{"compound": "Mo(CH2CHCH2)4(ads) → Mo(CH2CHCH2)3(CH2CHCH)(ads) + H(ads) on Mo(110) at a CH2CHCH2 precoverage of 2.9 nm⁻²", "system": "simulation cell of 1.75 nm² in the surface plane", "method": "r2SCAN+rVV10//rev-vdW-DF2", "remark": "the same calculation in rev-vdW-DF2 missed its lab check on clean surfaces' barriers; the layer rearranges into a higher form than its reference, and a lower one may exist; the search may have missed a lower arrangement of the layer; a lower path may have been missed; any barrier to entering the layer is left out", "Ea,app (from the gas-phase reactant) [eV]": -0.50}
{"compound": "reaction Ir(EtCp)(chd)* → Ir(chd)* + (EtCp)* on Ir(211) precovered with 7.7 O per nm²", "system": "1.82 nm² cell, chd: 1,3-cyclohexadiene", "method": "rev-vdW-DF2", "remark": "this method missed its lab check on clean surfaces' barriers; the barrier may be too high, as the path starts above the reactants' lowest state", "Ea,app (from the gas-phase reactant) [eV]": -1.59, "transition-state destabilisation relative to the clean surface, both energies referenced to the gas (positive = less stable) [eV]": 3.27}
{"compound": "reaction Ru(acac)2(CO)2* → Ru(CH3C(O)CHC(CH2)O)(acac)(CO)2* + H* on Ru(10-15) precovered with 8.9 H per nm²", "system": "1.69 nm² cell, acac: acetylacetonate", "method": "r2SCAN+rVV10//rev-vdW-DF2", "remark": "the same calculation in rev-vdW-DF2 missed its lab check on clean surfaces' barriers; any barrier to entering the layer is left out", "Ea,app (from the gas-phase reactant) [eV]": -2.71}